Computed values

DFT (r2SCAN) predicts that AlGaSbBi (space group I212121) (remark: doubtful: it includes the strain energy of another functional's geometry) has an energy of mixing from Ga2SbBi and Al2SbBi in the I-42d structure of 5.035 meV/atom.
DFT-PBE predicts that ordered Al0.5Ga1.5SbBi (space group C2, #5) has an energy of mixing from Ga2SbBi and Al2SbBi in the I-42d structure of 2.952 meV/atom.